Computed values

Task: estimate the r2SCAN ΔSCF on r2SCAN+rVV10 geometries result for a C atom (bonded to 2 H, N and C; one of 4 alike) of intact adsorbed Hf(NEtMe)4 on bare NiSi(010), in the setting Pnma, whose b is the shortest axis (coverage 0.44 per nm²) (remark: not checked against measurements; the thin slab distorts; the surface is metastable, as it has a lower form; the hole is probably overscreened in this small cell; a charge-transfer final state, so the main line may lie higher).
Answer: core-level C 1s binding-energy shift (relative to C bonded to 2 H, N and C in gaseous Hf(NEtMe)4, after adding the adsorbate-free surface's work function) 0.31 eV and final-state (screening) part of the C 1s shift (relative to C bonded to 2 H, N and C in gaseous Hf(NEtMe)4, after adding the adsorbate-free surface's work function) -1.42 eV

Task: estimate the r2SCAN ΔSCF on r2SCAN+rVV10 geometries result for a C atom (in C7H11NZr; bonded to H, 2 C and Zr; one of 5 alike) of the adsorbed product of the step O-H* + O-Zr(C5H5)(NMe2)2* → (O)2Zr(C5H5)(NMe2)* + HNMe2 (earlier: ZrCp(NMe2)3 binds at O-H and loses NMe2 as HNMe2) on hydroxylated α-Al2O3(0001), with 15.3 bridging OH per nm² (coverage 0.73 per nm²) (remark: not checked against measurements; the product may have lower forms).
Answer: core-level C 1s binding-energy shift (relative to C bonded to H, 2 C and Zr in gaseous ZrCp(NMe2)3) -1.37 eV, initial-state part of the C 1s shift (relative to C bonded to H, 2 C and Zr in gaseous ZrCp(NMe2)3) -0.54 eV and final-state (screening) part of the C 1s shift (relative to C bonded to H, 2 C and Zr in gaseous ZrCp(NMe2)3) -0.83 eV

Task: estimate the r2SCAN ΔSCF on r2SCAN+rVV10 geometries result for a C atom (bonded to H and 2 C; one of 3 alike) of intact adsorbed pyridine on amorphous InGaZnO4 bearing 6.9 OH groups per square nanometer (at a coverage of 0.86/nm²) (remark: not checked against measurements; one small patch, and a learned potential made the glass; the surface is metastable, as it has a lower form; a bond of the surface opens).
Answer: core-level C 1s binding-energy shift (relative to C bonded to H and 2 C in gaseous pyridine, a mean over 3 such atoms) -0.57 eV, initial-state part of the C 1s shift (relative to C bonded to H and 2 C in gaseous pyridine, a mean over 3 such atoms) 0.53 eV and final-state (screening) part of the C 1s shift (relative to C bonded to H and 2 C in gaseous pyridine, a mean over 3 such atoms) -1.10 eV

Task: estimate the PBEsol ΔSCF on r2SCAN+rVV10 geometries result for a C atom (bonded to 3 H and Si; one of 2 alike) of intact adsorbed SiMe2(NMe2)2 on F-terminated monoclinic HfO2(001) (7.6 bridging F/nm²) (at a coverage of 0.95/nm²) (remark: not checked against measurements; one of several forms of this termination; the surface is metastable, as it has a lower form).
Answer: core-level C 1s binding-energy shift (relative to C bonded to 3 H and Si in gaseous SiMe2(NMe2)2) 0.32 eV

Q: What does HSE06 ΔSCF on r2SCAN+rVV10 geometries give for a C atom (in CH3; bonded to 3 H, and to C of the surface) of reacted AlMe3 (split into C2H6Al (on O) and C2H6 (with CH3 from the slab, with no bond to the surface)) on α-cristobalite SiO2(101) with 4.9 OCH3 per nm² (coverage 0.61 per nm²) (remark: not checked against measurements; other products may be lower)?
A: The core-level C 1s binding-energy shift (relative to C bonded to 3 H and Al in gaseous AlMe3) is -0.33 eV.

Task: estimate the r2SCAN ΔSCF on r2SCAN+rVV10 geometries result for a C atom (bonded to H and 2 C; one of 2 alike) of intact adsorbed PhSH on bare Ru(0001) surface (at a coverage of 0.99/nm²) (remark: not checked against measurements; at best metastable, as a reacted form is lower).
Answer: core-level C 1s binding-energy shift (relative to C bonded to H and 2 C in gaseous PhSH, a mean over 2 such atoms, after adding the adsorbate-free surface's work function) -0.58 eV, initial-state part of the C 1s shift (relative to C bonded to H and 2 C in gaseous PhSH, a mean over 2 such atoms, after adding the adsorbate-free surface's work function) 2.27 eV and final-state (screening) part of the C 1s shift (relative to C bonded to H and 2 C in gaseous PhSH, a mean over 2 such atoms, after adding the adsorbate-free surface's work function) -2.85 eV

Task: estimate the PBEsol ΔSCF on r2SCAN+rVV10 geometries result for a C atom (in C6H5CoO; bonded to O and Co, and to 2 Cu of the surface) of the adsorbed product of the step CoCp(CO)2 → Co(C5H5)(CO)* + CO* on bare Cu(110) surface (at a coverage of 0.93/nm²) (remark: not checked against measurements; the product may have lower forms).
Answer: core-level C 1s binding-energy shift (relative to C bonded to O and Co in gaseous CoCp(CO)2, after adding the adsorbate-free surface's work function) -2.54 eV

Q: What does r2SCAN ΔSCF on r2SCAN+rVV10 geometries give for a C atom (bonded to H and 2 C; one of 5 alike) of intact adsorbed aniline on ZnO(0001) (wurtzite, hydroxylated, 5.6 bridging OH/nm²) (at a coverage of 0.92/nm²) (remark: not checked against measurements; the slab has an unscreened polarization field; a bond of the surface opens)?
A: The core-level C 1s binding-energy shift (relative to C bonded to H and 2 C in gaseous aniline, a mean over 5 such atoms) is -1.47 eV, the initial-state part of the C 1s shift (relative to C bonded to H and 2 C in gaseous aniline, a mean over 5 such atoms) is -0.06 eV and the final-state (screening) part of the C 1s shift (relative to C bonded to H and 2 C in gaseous aniline, a mean over 5 such atoms) is -1.41 eV.

Q: What does r2SCAN ΔSCF on r2SCAN+rVV10 geometries give for a C atom (in C2H6N; bonded to 3 H and N, and to 2 Ti of the surface) of reacted SiMe2(NMe2)2 (split into C4H10NSi (on Ti), 2 × H (on Ti) and C2H6N (on Ti)) on bare Ti(0001) surface (at a coverage of 0.84/nm²) (remark: not checked against measurements; other products may be lower)?
A: The core-level C 1s binding-energy shift (relative to C bonded to 3 H and N in gaseous SiMe2(NMe2)2, after adding the adsorbate-free surface's work function) is -0.50 eV, the initial-state part of the C 1s shift (relative to C bonded to 3 H and N in gaseous SiMe2(NMe2)2, after adding the adsorbate-free surface's work function) is 2.74 eV and the final-state (screening) part of the C 1s shift (relative to C bonded to 3 H and N in gaseous SiMe2(NMe2)2, after adding the adsorbate-free surface's work function) is -3.24 eV.

Task: estimate the HSE06 ΔSCF on r2SCAN+rVV10 geometries result for a C atom (bonded to 2 H, N and C; one of 4 alike) of intact adsorbed SiH2(NEt2)2 on monoclinic ZrO2(-111) hydroxylated to 4.5 bridged OH groups/nm² (at a coverage of 0.75/nm²) (remark: not checked against measurements; a bond of the surface opens).
Answer: core-level C 1s binding-energy shift (relative to C bonded to 2 H, N and C in gaseous SiH2(NEt2)2) -1.22 eV

Task: estimate the r2SCAN ΔSCF on r2SCAN+rVV10 geometries result for a C atom (bonded to 3 H and C; 2.7 Å above the adsorbate-free surface's top heavy atom) of intact adsorbed GaEt3 on β-Si3N4(0001) (6.0 OH/nm², 6.0 NH/nm²) (at a coverage of 0.67/nm²) (remark: not checked against measurements; the surface is metastable, as it has a lower form).
Answer: core-level C 1s binding-energy shift (relative to C bonded to 3 H and C in gaseous GaEt3) -1.03 eV, initial-state part of the C 1s shift (relative to C bonded to 3 H and C in gaseous GaEt3) -0.17 eV and final-state (screening) part of the C 1s shift (relative to C bonded to 3 H and C in gaseous GaEt3) -0.86 eV

Task: estimate the PBEsol ΔSCF on r2SCAN+rVV10 geometries result for a C atom (bonded to 3 H and C; one of 9 alike) of intact adsorbed Ta(NtBu)(NEt2)3 on bare Si(100), with buckled dimers (p(2×2)) (coverage 0.42 per nm²) (remark: not checked against measurements; at best metastable, as a reacted form is lower).
Answer: core-level C 1s binding-energy shift (relative to C bonded to 3 H and C in gaseous Ta(NtBu)(NEt2)3, a mean over 9 such atoms) 0.33 eV

Q: What does r2SCAN ΔSCF on r2SCAN+rVV10 geometries give for a C atom (in C5HF6O2, which has no bond to the surface; bonded to O and 2 C; one of 2 alike) of reacted hexafluoroacetylacetone (enol) (split into C5HF6O2 (with no bond to the surface) and H (on N)) on amorphous Si2N2O with 1.7 NH2, 3.4 OH and 3.4 NH per nm² (coverage 0.85 per nm²) (remark: not checked against measurements; one small patch, and a learned potential made the glass; the surface is metastable, as it has a lower form; other products may be lower)?
A: The core-level C 1s binding-energy shift (relative to C bonded to O and 2 C in gaseous Hhfac, a mean over 2 such atoms) is -2.67 eV, the initial-state part of the C 1s shift (relative to C bonded to O and 2 C in gaseous Hhfac, a mean over 2 such atoms) is -1.61 eV and the final-state (screening) part of the C 1s shift (relative to C bonded to O and 2 C in gaseous Hhfac, a mean over 2 such atoms) is -1.06 eV.

Task: estimate the PBEsol ΔSCF on HSE06 geometries result for a C atom (bonded to 1 C at 1.56 Å and 3 Si at 1.91 to 1.94 Å; 1.7 Å from the defect's centre; 6.3 Å into the 4H-SiC from the interface at the Si face (0001) of 4H-SiC) at a Si vacancy (charge +1; spin moment 1 μB; 5.8 Å into the 4H-SiC from the interface at the Si face (0001) of 4H-SiC) in a stack of SiO2/4H-SiC structure with polar interfaces (remark: atoms' shifts narrowly missed their lab check; one small model of the interface; the mean of any spin-split line; atoms move off their sites).
Answer: core-level C 1s binding-energy shift (relative to the same atom without the defect) 1.02 eV

Q: What does r2SCAN ΔSCF give for the Mg_Si-F_i associate in 4H-SiC (P63mc) (4H polytype, charge -1, on the Si site with 4 C at 1.88 to 1.89 Å, atom: C with 1 F at 1.44 Å and 3 Si at 1.87 to 1.88 Å, 1.4 Å from the defect) (remark: such values missed their lab check)?
A: The core-level C 1s binding-energy shift (relative to the same site in the perfect crystal) is 1.68 eV, the core-level C 1s binding-energy shift (relative to the mean over C's sites in the perfect crystal) is 1.71 eV, the initial-state part of the C 1s shift (relative to the same site in the perfect crystal) is 1.37 eV and the final-state (screening) part of the C 1s shift (relative to the same site in the perfect crystal) is 0.31 eV.

Task: estimate the HSE06 ΔSCF on r2SCAN+rVV10 geometries result for a C atom (in C11H19O2Ti; bonded to 3 H and O) of the adsorbed product of the step O-Ti(C5Me5)(OMe)2* + H2O → O-Ti(C5Me5)(OH)(OMe)* + MeOH (earlier: Ti(C5Me5)(OMe)3 binds at O-H and loses OMe as MeOH) on OH-terminated anatase TiO2(001) (4.7 terminal OH nm⁻²) (at a coverage of 0.78/nm²) (remark: not checked against measurements; the real surface's full reconstruction is left out; the product may have lower forms).
Answer: core-level C 1s binding-energy shift (relative to C bonded to 3 H and O in gaseous Ti(C5Me5)(OMe)3) 0.36 eV